When an antimony dopant on a phosphorus site in InAl3P4 (indium aluminum phosphide) in P-43m (atomically ordered alloy) is calculated with G0W0 from r²SCAN + r²SCAN relaxation energies (remark: the host's gap may be too narrow; not converged with the cell's size; not checked against measurements), the (0/+1) thermodynamic transition level above the valence band edge is 0.09 eV. When a surface O atom (bonded to H and 2 Al, and to Al of the adsorbate; 0.1 Å above the adsorbate-free surface's top heavy atom) beside the adsorbed product of the step O-H* + O-AlBr2* → (O)2AlBr* + HBr (earlier: AlBr3 monomer binds at O-H and loses Br as HBr) on hydroxylated α-Al2O3(0001), with 15.3 bridging OH per nm² (coverage 0.73 per nm²) is calculated with r²SCAN ΔSCF on r²SCAN+rVV10 geometries (remark: its lab check passed, but had no case like this; the product may have lower forms), the BE(O 1s) relative to E_vac of the surface prior to adsorption (single-line experimental calibration) is 537.06 eV, the ΔBE(O 1s) vs. the substrate peak is 2.82 eV, the initial-state contribution to the substrate-referenced oxygen 1s binding-energy shift is 2.05 eV and the O 1s core-level shift from the substrate line (final-state part only) is 0.77 eV.